First-principles data

compound	symmetry	system	functional	remark	result
manganese gallate	C2/m, #12	(010) face, 7.5-Å-thick slab	vdW-DF-cx	not the ground state; doubtful: it includes the strain energy of another functional's geometry	surface energy γ 1.47 J/m²
PdTe4Zr	P-3m1, #164	neutral tellurium-on-zirconium antisite defect, 24-atom supercell, elemental reference states	DFT (LDA)	doubtful: it includes the strain energy of another functional's geometry	formation energy 3.39 eV
Nb3B2	P4/mbm	Ga substituting for Nb (12-fold site), 1 in 18	DFT (PBEsol)	-	electronic DOS in a window of about ±0.4 eV centered on the Fermi energy 0.339 states/eV per atom
ordered Ta2W0.5Mo2.5	P4/mmm, #123	neutral tantalum monovacancy (site 2 of 2), 40-atom supercell, elemental reference states	r2SCAN+SOC	doubtful: it includes the strain energy of another functional's geometry	formation energy 5.10 eV
Al3Cu3NbNi3Ti2	Imm2, #44	-	DFT (r2SCAN)	-	atomic volume 13.1 Å³ per atom
HgSeTe3Zn3	Amm2, #38	aluminum incorporated on the zinc sublattice (next to 1 Se and 3 Te), 1 of 12 replaced	vdW-DF	doubtful: it includes the strain energy of another functional's geometry	substitution energy 0.11 eV
BrFeO3Sr2	P4/nmm, #129	2D slab, N = 2 layers	HSE06+D3(BJ)	-	largest atomic spin magnetic moment 4.156 μ_B
ZrIn2Al	I4/mmm	Zn substituting for Al, 1 in 9	DFT (r2SCAN)	-	electronic DOS in a window of about ±0.4 eV centered on the Fermi energy 0.357 states/eV per atom